In the lab, Na2Ga2SnS6 (Fdd2) shows a density of 3.073 g/cm³ (α, orthorhombic, X-ray density). When Na2Ga2SnS6 [Fdd2, #43] is calculated with r2SCAN+rVV10, the density is 3.15 g/cm³ and the cohesive energy is 3.68 eV/atom.